Computed values

When a (11-20)-oriented Cd₄HgS₄Se surface [R3m] (4.2 Å thin film) is calculated with hybrid DFT (HSE06), the computed minimum direct band gap is 2.738 eV.
We ran DFT (r2SCAN) on Ag substituting for Mg (next to 2 Al, 2 In and 8 Mg) in Mg6InAl [P4/mmm] (4.17% Ag) and found that its a is 4.406 angstrom, its unit cell dimension c is 8.739 angstrom, its average distance from the dopant site to its 12 nearest neighbors is 3.061 angstrom and its atomic volume change ΔΩ/Ω0 is -1.301 %.
When a neutral Si interstitial in Sr3Pd3Si [P-1] (28-atom cell, from the pure elements) is calculated with r²SCAN+D3(BJ)-ATM, the E_f is 0.57 eV.
We ran DFT (PBEsol) on a Ga_{Al} center in ordered Hf₀.₅Ti₀.₅Al₂ [F-43m] (on 1 of 32 sublattice sites) and found that its electronic density of states near the Fermi level (within about 0.4 eV) is 0.433 states/eV per atom.
We ran hybrid DFT (HSE06) on a (001)-oriented ScBiO₄ surface [P2/c] (5.3 Å thin film) and found that its IP is 8.12 eV.
We ran DFT (r2SCAN) on a Ta_{Ti} center in fcc Ti (on 1 of 27 sublattice sites) and found that its substitutional energy is 0.19 eV.
We ran MACE-MPA-0 (machine-learned potential) on Mg8LaAg4 [I4/mmm] and found that its bulk modulus B0 is 47 GPa.
When a Mn_{Al}⁰ center (11-fold site) in MnPt₂Al₄ [R-3m] (28-atom simulation cell) is calculated with MS-PBEl, the electronic density of states near the Fermi level (within about 0.4 eV) is 0.394 states/eV per atom, the spin polarization near EF is -16.35 %, the total spin magnetic moment of the cell is 18.11 Bohr magnetons and the maximum spin magnetic moment on a single atom is 3.969 Bohr magnetons.
We ran DFT (PBEsol) on a (110)-oriented Sc₅Ru₄In surface [P4/mmm] (4.5 Å thin film) and found that its computed energy band gap is 0.00 eV.
When a Ga_{Al}⁰ center (site 2 of 2) in ordered Ga₀.₄Al₀.₆P [I-4m2] (50-atom simulation cell) is calculated with hybrid DFT (HSE06), the computed largest energy gap near the Fermi level is 2.279 eV and the computed energy of the lowest unoccupied state relative to the highest occupied state is 2.279 eV.
When CeIr₂Ge₂ [P4/nmm] is calculated with EV93, the computed energy band gap is 0.00 eV.
We ran TASK on RbNaCuAs [P21/m] and found that its hole effective mass (harmonic mean over directions) is 0.604 m_0.
We ran DFT (PBEsol) on Pd₂PtNi₅ [Cmmm] and found that its crystallographic density Dx is 11.99 g/cc, its average distance from each atom to its closest neighbor is 2.539 angstrom, its a is 7.167 angstrom, its cell parameter along the b axis is 7.359 angstrom, its unit cell dimension c is 3.685 angstrom and its average nearest-neighbor distance around Pt (CN = 12) is 2.599 angstrom.
We ran rVV10 on a B_{Se} center in a sheet of Pd₂Te₂SeS (on 1 of 4 sublattice sites) and found that its substitutional energy is 2.56 eV.
We ran DFT (PBEsol) on a (100)-oriented SmTiGe surface [I4/mmm] (6.0 Å thin film) and found that its vacuum work function is 3.33 eV.
We ran DFT (r2SCAN) on ZrNbGe₂Sb₂ [P4mm] and found that its a is 3.773 angstrom and its unit cell dimension c is 8.482 angstrom.
When a Zn_{Zr}⁰ center (13-fold site) in Zr₄AgZn [P4/mmm] (24-atom host supercell, chemical potentials taken from the elemental phases) is calculated with hybrid DFT (HSE06) (remark: doubtful: it includes the strain energy of another functional's geometry), the E_f is 0.27 eV.
We ran hybrid DFT (HSE06) on an In_{Zn} center (site 2 of 4) in Mg₂Zn₄S₅Se [Cm] (on 1 of 12 sublattice sites) (remark: doubtful) and found that its total spin magnetic moment of the cell is 1 Bohr magnetons.
We ran r²SCAN+rVV10 on the (11-20) surface of AuAg [P-6m2] (4.3 Å film) (remark: doubtful) and found that its vacuum work function is 4.95 eV.
When the (110) surface of chalcopyrite CuBSe2 [I-42d] (3.7 Å film) is calculated with DFT (r2SCAN), the computed minimum direct band gap is 2.269 eV.
When a (001)-oriented VNi₃ surface [Pmmn] (8.7 Å thin film) is calculated with SOGGA, the surface energy σ is 2.77 J m⁻².
When a Co_{Ni} center in NbNi₂Al₅ [C2/m] (on 1 of 8 sublattice sites) is calculated with optB86b-vdW (remark: doubtful: it includes the strain energy of another functional's geometry), the substitutional energy is 0.03 eV.
When Bi substituting for Ge (next to 2 Ge and 2 Si) in Sn2SiGe3 [Pmm2] (1 in 12) is calculated with r²SCAN+SOC, the electronic density of states near the Fermi level (within about 0.4 eV) is 0.191 states/eV per atom.
We ran PET-MAD-S 1.6 (machine-learned potential) on a v_{C}⁰ center (site 2 of 2) in Ta₃Nb₂VC₆ [C2/m] (36-atom host supercell, chemical potentials taken from the elemental phases) and found that its E_f is 0.53 eV.
When a (010)-oriented Fr₂Tl₃I₅ surface [C2/m] (10.1 Å thin film) is calculated with r²SCAN+D3(BJ)-ATM, the computed energy band gap is 3.32 eV.
We ran MS-B86bl on a Mo_{Fe} center in Mn₃Fe₂Ge₃ [P6₃/mcm] (on 1 of 8 sublattice sites) and found that its electronic density of states near the Fermi level (within about 0.4 eV) is 0.488 states/eV per atom, its spin polarization near EF is -34.97 %, its total spin magnetic moment of the cell is 54.28 Bohr magnetons and its maximum spin magnetic moment on a single atom is 3.464 Bohr magnetons.
When a (100)-oriented Li₂O surface [P4₂/mnm] (10.7 Å thin film) is calculated with hybrid DFT (HSE06), the electron affinity (EA) is 0.82 eV.
We ran DFT (PBEsol) on a Ta_{Sc} center in Sc₂BiSe [R-3m] (on 1 of 14 sublattice sites) and found that its substitutional energy is 2.97 eV.
We ran rev-vdW-DF2 on a K_{Ba} center in BaCaCuO₃ [P-1] (on 1 of 6 sublattice sites) and found that its electronic density of states near the Fermi level (within about 0.4 eV) is 0.104 states/eV per atom.
When a (100)-oriented BaRh₂Zn₂ surface [I4/mmm] (6.7 Å thin film) is calculated with DFT (PBEsol), the vacuum work function is 3.71 eV.
We ran r²SCAN+SOC on a (100)-oriented Ta₂Nb₄CN₅ surface [C2/m] (5.6 Å thin film) and found that its vacuum work function is 3.44 eV.
We ran DFT (r2SCAN) on Cu₄AlGa₃Se₂Te₆ [P1] and found that its ΔE_mix vs. Cm Cu₂Ga₂SeTe₃ and Cm Cu₂Al₂SeTe₃ is 0.574 meV/atom.